DFT results

[transition-state theory on rev-vdW-DF2//r²SCAN+rVV10] Mo(110) (clean surface), reaction InCp → In* + C5H5* (InCp = (cyclopentadienyl)indium), surface cell area 1.12 nm², p = 10 Pa (remark: this method missed its lab check on sticking probabilities; a higher saddle may lie on the way; the adsorbed molecule has a nearly broken bond): log10 of the net rate per site in s⁻¹, ignoring competing reactions (150 °C) = 4.3, log10 of the net rate per site in s⁻¹, ignoring competing reactions (250 °C) = 4.2, log10 of the net rate per site in s⁻¹, ignoring competing reactions (350 °C) = 4.2, log10 of the net rate per site in s⁻¹, ignoring competing reactions (450 °C) = 4.2
[harmonic transition-state theory on rev-vdW-DF2] the reaction CH3O* → HCHO* + H* on Ir(211) (remark: this method missed its lab check on barriers): log10 of the forward rate constant in s⁻¹ (200 °C) = 9.5, log10 of the forward rate constant in s⁻¹ (300 °C) = 10.0, log10 of the forward rate constant in s⁻¹ (400 °C) = 10.4, log10 of the backward rate constant in s⁻¹ (300 °C, per site at unit coverages) = 4.8
[r²SCAN+rVV10] a-SiO2 with a surface OH coverage of 4.1 per nm², reaction O-H* + HfCp2Cl2 → O-Hf(C5H5)2Cl* + HCl (HfCp2Cl2 = dichlorobis(cyclopentadienyl)hafnium) at a full inhibitor layer of acetic acid (bound by AcOH + OH* → C2H3O2* + H2O; 3.4 per nm²), less one molecule per cell,, simulation cell cross-section 1.45 nm² (remark: not checked against measurements; one patch of a glass that a learned potential made; the separated products may be too high; the slab has a lower form): reaction energy (from the separated reactants to the separated products) = -0.02 eV
[PBEsol ΔSCF on r²SCAN+rVV10 geometries] amorphous Si3N4 surface with 4.3 NH2 and 4.3 NH groups per nm², N atom (bonded to 2 C and Mo; 3.1 Å above the adsorbate-free surface's top heavy atom; one of 2 alike) of intact adsorbed Mo(NMe2)4, coverage 0.86 × 10¹⁴ cm⁻² (remark: its lab check passed, but had no case like this; one small patch, and a learned potential made the glass; the surface is metastable, as it has a lower form; partly dissociated, with a bond stretched by over 18%; a bond of the surface opens): core-level N 1s binding energy (from the vacuum level of the adsorbate-free surface, calibrated to one measured line) = 403.14 eV, core-level N 1s binding-energy shift (relative to the substrate's own line) = 1.98 eV
[r²SCAN+rVV10 + harmonic transition-state theory on rescaled r²SCAN geometries and vibrations] hexagonal NTa (P-6m2, #187), F diffusing interstitially, least favorable direction for diffusion, contained in the (001) plane (remark: not checked against measurements; a lower path may have been missed): log10 of the diffusivity in m²/s (100 °C) = -72.2, log10 of the diffusivity in m²/s (400 °C) = -42.7, log10 of the diffusivity in m²/s (800 °C) = -29.0, activation energy of diffusion (Arrhenius slope at 400 °C) = 4.91 eV, log10 of the diffusion prefactor D0 in m²/s (400 °C) = -6.0
[RPBE on rescaled rev-vdW-DF2 geometries] Si-terminated NiSi2(111) slab with one B atom substituted for Si in its uppermost atomic plane (remark: the same calculation in rev-vdW-DF2 missed its lab check on pure metals): substitution energy (B taken from gaseous BH3 minus 3/2 H2, Si returned to solid Si) = 0.41 eV, segregation energy (from the like site 4.6 Å deep, negative if this site is favored) = -0.31 eV
[rev-vdW-DF2//r²SCAN+rVV10] W(110) (clean surface), full inhibitor layer of 3-hexyne (bound by hexyne → C6H9* + ½ H2), inhibitor coverage 3.4 nm⁻² (molecules), 1.48 nm² cell (remark: r2SCAN+rVV10 missed its lab check on layers' densities and losses): mean reaction energy per molecule = -3.43 eV, reaction energy of putting back the most weakly held molecule = -2.61 eV
[HISS] complex of one oxygen vacancy and 2 hydrogen atoms near the a-Al2O3/a-InGaZnO4 interface, 0.7 Å into the a-InGaZnO4 from interface 2 (remark: one site in one model; one charge is only metastable; the same calculation in HSE06 missed its lab check): transition level above valence band of amorphous InGaZnO4 (+2/+1) = 6.14 eV